BaIn2O4 (P21/m) (+1.6% biaxial strain in the (100) plane, other dimensions held) was studied in r2SCAN, where its CBM effective mass equals 0.33 m_e.
Within PBEsol, Al4GaNP4 (Imm2) is found to have a CBM effective mass of 0.19 m_e.
Within HSE06, Zr3GeO8 (I-42m, tetragonal) (P = 1.5 GPa) is found to have a CBM effective mass of 1.21 m_e.
Within PBEsol, Cu2O (Pn-3m) (+6.75% shear strain between [110] and [001]) is found to have a CBM effective mass of 1.11 m_e. When unstrained Cu2O (Pn-3m) is measured, the electron mass is 0.99 m_e.